Rb$_{2}$HgSe [Fm-3m] | r2SCAN+rVV10 | bulk modulus: 20 GPa
Cd$_{5}$Zn$_{3}$Se$_{4}$S$_{4}$ [P-4] | r²SCAN | bulk modulus: 61 GPa
PbHgF4 [Fddd] | r²SCAN | bulk modulus: 66 GPa
LiTi3C2 [P63/mmc], no spin | r²SCAN | bulk modulus: 87 GPa
EuIr$_{3}$P [I4mm] | r²SCAN | bulk modulus: 205 GPa
chalcopyrite BeSiAs$_{2}$ | r²SCAN | bulk modulus: 84 GPa
GdMo$_{2}$BeB$_{5}$ [P6$_{3}$/mmc] | r²SCAN | bulk modulus: 236 GPa
CoRhO$_{2}$ [R-3m] | r²SCAN | bulk modulus: 255 GPa
ferroelectric RbH$_{2}$PO$_{4}$ | r²SCAN | bulk modulus: 27 GPa
LaIr$_{3}$PtBe$_{4}$ [I4mm] | r²SCAN | bulk modulus: 160 GPa
TiCuSiP [P4/nmm] | r²SCAN | bulk modulus: 144 GPa
MnCo$_{3}$B$_{4}$ [Pmm2] | r²SCAN | bulk modulus: 262 GPa